[DFT-r2SCAN] YNi3Cu2 (P6/mmm), +1.5% biaxial strain in the (0001) plane: volume per atom = 13.9 Å3/atom
[DFT-r2SCAN] Zn4In3HgAl4 (I4mm): volume per atom = 18.8 Å3/atom